Simulation summary

Calculations on orthorhombic Ca$_4$N$_2$Te (space group Cmcm, no. 63) with r2SCAN yield a volume of 21.3 Å³ per atom.
With r2SCAN, we obtain for hexagonal Ta$_3$AlS$_6$ (space group P6$_3$/mcm, no. 193) an interband onset of 1.25 eV, a sunlight absorbed by an opaque piece of 62 %, a daylight through a 10 nm film of 36 %, a width of hyperbolic range of 0.00 eV and a mean interband ε2 from 800 to 2500 nm of 1.0.
With r2SCAN, we obtain for tetragonal OsMg$_2$BaH$_8$ (space group P4$_2$/mmc, no. 131) a mean Bader charge (Ba) of 1.50 e, a mean Bader charge (Mg) of 1.67 e, a mean Bader charge (Os) of -0.21 e and a mean Bader charge (H) of -0.58 e.
With HSE06, we obtain for monoclinic C$_8$H$_5$F (space group P2$_1$/c, no. 14) a theoretical least direct gap of 4.59 eV and a theoretical band gap with spin-orbit coupling of 4.51 eV.
Calculations on tetragonal MnAg$_3$S$_4$ (space group I$\bar{4}$2m, no. 121) with r2SCAN + spin-orbit coupling yield a magnetic anisotropy constant of 0.073 MJ/m³, a magnetic anisotropy energy of 0.078 meV per magnetic atom and a spin magnetisation of 0.13 T.
With r2SCAN, we obtain for Heusler Pd2TiAl (space group Fm-3m) (remark: metallic, and in good metals electrons carry most of the heat) a bulk over shear modulus of 5.34, a longitudinal sound speed of 5.19 km/s, a transverse sound speed of 2.01 km/s, a mean sound speed of 2.28 km/s, a Debye temperature of 275 K and a minimum lattice thermal conductivity of 0.84 W/(m K).
With r2SCAN, we obtain for Mg2Rh5InSi2 (space group P4/mbm) an interband ε2 (3 eV) of 9.0 and an interband ε2 (5 eV) of 6.8.
With r2SCAN, we obtain for tetragonal CuCaGe$_3$ (space group I4mm, no. 107) a wavelength (dip in reflectance) of 570 nm and a reflectance (dip in reflectance) of 54 %.